Within r2SCAN+rVV10, wurtzite ZnO doped with Zr (2.08% of cation sites), charge-compensated by cation vacancies (2.08% of cation sites) (0 GPa, Zn46ZrO48 quasirandom supercell, single configuration) is found to have a density of 5.713 g/cm³, an effective polar phonon frequency (perpendicular to c) of 399 cm-1 and an effective polar phonon frequency (along c) of 339 cm-1.

Randomly placed Co atoms on Si sites in Co2Si (Pnma) (12.0 per 100 lattice sites, or 36% of the Si sites, begun with parallel moments) was studied in GGA-PBEsol, where its density equals 8.41 g/cm³ and its volume change from the perfect crystal with as many sites (uncertain by 0.5 points or more) equals 1.0 %.

amorphous VSi2 (melt-quenched, begun with parallel moments) was studied in GGA-PBEsol (remark: not fully relaxed; a learned potential made the glass), where its density equals 4.35 g/cm³ and its volume change from the P6222 crystal with as many atoms (uncertain by 0.5 points or more) equals 9.3 %.

monoclinic Hf0.5Zr0.5O2, space group P21/c, with Ca on 3.12% and Ta on 6.25% of cation sites (0 GPa, Zr15Hf14Ta2CaO64 quasirandom supercell, single configuration) was studied in r2SCAN+rVV10, where its density equals 7.943 g/cm³ and its effective polar phonon frequency equals 344 cm-1.